First-principles data

Task: estimate the r2SCAN+rVV10 result for AgOCN (P21/m).
Answer: C46 4.8 GPa

Task: estimate the r2SCAN result for MoPt2Ge2Si (Pmc21).
Answer: C11 292 GPa, C12 138 GPa, C13 139 GPa, C22 298 GPa, C23 110 GPa and C33 323 GPa

Q: What does r2SCAN+rVV10 give for AgMn2InSe4 (I-42m)?
A: The C11 is 65.3 GPa, the C12 is 49.1 GPa, the C13 is 48.8 GPa, the C33 is 63.2 GPa, the C44 is 18.0 GPa and the C66 is 19.0 GPa.

Task: estimate the r2SCAN+rVV10 result for Sr5As3F (I4/mcm).
Answer: C11 80.0 GPa, C12 21.0 GPa, C13 27.1 GPa, C33 73.1 GPa, C44 23.1 GPa and C66 36.8 GPa

Task: estimate the r2SCAN+rVV10 result for Ca2As (I4/mmm).
Answer: C11 78.5 GPa, C12 12.1 GPa, C13 21.7 GPa, C33 123 GPa, C44 33.5 GPa and C66 36.8 GPa

Task: estimate the r2SCAN result for CaYAl (P63/mmc).
Answer: C11 98.1 GPa, C12 34.1 GPa, C13 16.6 GPa, C33 80.1 GPa and C44 35.9 GPa

Task: estimate the r2SCAN result for Ca2Ni2Al (Immm).
Answer: C44 25.8 GPa, C55 26.4 GPa and C66 43.1 GPa

Task: estimate the r2SCAN result for CaY2Co4Ga2 (C2/m).
Answer: C11 133 GPa, C12 38.6 GPa, C13 45.0 GPa, C22 177 GPa, C23 70.5 GPa and C33 161 GPa

Task: estimate the r2SCAN result for La2Au3ZnSi4 (P-4m2).
Answer: C11 162 GPa, C12 74.0 GPa, C13 89.8 GPa, C33 159 GPa, C44 46.3 GPa and C66 47.3 GPa

Task: estimate the r2SCAN result for Zr3Rh2PtAl3 (P-62m).
Answer: C11 239 GPa, C12 104 GPa, C13 146 GPa, C33 184 GPa and C44 81.2 GPa

Q: What does r2SCAN give for Mg2Zn4Ga3 (P-1)?
A: The C24 is 2.7 GPa, the C25 is 0.5 GPa, the C26 is 0.2 GPa, the C34 is 9.2 GPa, the C35 is -0.2 GPa and the C36 is 0.1 GPa.

Q: What does r2SCAN+rVV10 give for Dy4Sb3 (I-43d)?
A: The C11 is 138 GPa, the C12 is 44.2 GPa and the C44 is 29.7 GPa.

Task: estimate the r2SCAN result for RaPbF6 (R-3).
Answer: C11 75.1 GPa, C12 19.9 GPa, C13 13.4 GPa, C33 105 GPa, C44 13.4 GPa and C14 -4.7 GPa

Task: estimate the r2SCAN result for HfRu4Al3 (Pmmm).
Answer: C11 344 GPa, C12 151 GPa, C13 145 GPa, C22 349 GPa, C23 145 GPa and C33 359 GPa

Task: estimate the r2SCAN result for BaMnAsF (P4/nmm).
Answer: C11 108 GPa, C12 18.5 GPa, C13 38.1 GPa, C33 75.6 GPa, C44 35.7 GPa and C66 29.0 GPa

Task: estimate the r2SCAN+U result for Na2MnU2(C2O4)6·4H2O (P-1).
Answer: C45 -3.2 GPa, C46 -1.7 GPa and C56 -1.0 GPa